First-principles data

formula & symmetry & case & functional & remark & total magnetization of the cell [μ_B] & largest local magnetic moment (spin contribution) [μ_B] \\
\hline
VF$_{2}$ & P4$_{2}$/mnm & neutral interstitial hydrogen ($\mathrm{H_{i}}$), +0.5% biaxial strain in the (001) plane, 24-atom supercell & DFT-PBE & - & 23 & 3.066 \\
SiGe & P3m1 & neutral native germanium interstitial ($\mathrm{Ge_{i}}$), 32-atom simulation cell & hybrid DFT (HSE06) & doubtful & 0.500 & 0.094 \\
Ta2O5 & Pbam & Mo substituting for Ta, 1 in 8 & PBEsol+U & - & 1 & 0.799 \\
Mg$_{5}$Se$_{2}$Te$_{3}$ & C2/m & neutral tellurium vacancy ($\mathrm{V_{Te}}$) (site 2 of 2), 40-atom simulation cell & DFT-PBE & doubtful & 0.497 & 0.009 \\
Rb$_{2}$AgSb & Cmcm & magnesium replacing silver ($\mathrm{Mg_{Ag}}$), Mg doping level: 25% & DFT-PBEsol & doubtful & 0.049 & 0.001 \\
SnSi$_{9}$ & Cm & neutral silicon vacancy ($\mathrm{V_{Si}}$) (site 8 of 9), 30-atom simulation cell & DFT-PBE & doubtful: the moment doesn't fit the electron count, so bands are partly filled on this k-mesh & 0.666 & 0.092 \\
SiP & - & neutral silicon on the phosphorus site ($\mathrm{Si_{P}}$) (site 3 of 3) in a sheet, 36-atom simulation cell & DFT (r2SCAN) & - & 1 & 0.233 \\
InS & P6$_{3}$/mmc & tin replacing indium ($\mathrm{Sn_{In}}$), 1/16 substitution & DFT (LDA) & doubtful: the moment doesn't fit the electron count, so bands are partly filled on this k-mesh & 0.550 & 0.125 \\
K$_{3}$Mo$_{2}$O$_{7}$I & P6$_{3}$/mmc & vanadium replacing molybdenum, 1/4 substitution & DFT-PBEsol & - & 1 & 0.245 \\
Al$_{5}$PAs$_{4}$ & R3m & neutral phosphorus vacancy ($\mathrm{V_{P}}$), 40-atom simulation cell & DFT (LDA) & doubtful: the moment doesn't fit the electron count, so bands are partly filled on this k-mesh & 0.557 & 0.101 \\
K$_{2}$TaNbO$_{6}$ & Pm & zirconium replacing tantalum ($\mathrm{Zr_{Ta}}$), 1/4 substitution & DFT-PBE & doubtful & 0.017 & 0.002 \\
PbSn3O4 & - & Sb substituting for Pb in a sheet, 1 in 4 & revPBE+D3 & doubtful: the moment doesn't fit the electron count, so bands are partly filled on this k-mesh & 0.500 & 0.056 \\